Calculated properties

With r2SCAN+SOC, we obtain for a neutral C-on-Si antisite (site 1 of 6) in GeSi6C6Sn [Cm] (28-atom cell) a density of electronic states g(E) within roughly 0.4 eV on either side of the Fermi level of 0.078 states/eV per atom.

Calculations on neutral interstitial N in ScHf₄In₅ [P4/mmm] (40-atom cell) with r2SCAN+rVV10 yield a density of electronic states g(E) within roughly 0.4 eV on either side of the Fermi level of 0.636 states/eV per atom.

With r²SCAN, we obtain for O-site N (next to 2 Ir and 1 Ni) in IrNiO₄ [I4₁md] (1 in 16) a density of electronic states g(E) within roughly 0.4 eV on either side of the Fermi level of 0.441 states/eV per atom, a spin polarization P close to the Fermi level of 17.66 %, a total spin magnetic moment of the cell of 3.299 μ_B and a largest single-site spin moment (m_max) of 1.067 μ_B.

With rev-vdW-DF2, we obtain for Co substituting for W in δ-WN [P-6m2] (1 in 18) a density of electronic states g(E) within roughly 0.4 eV on either side of the Fermi level of 0.458 states/eV per atom.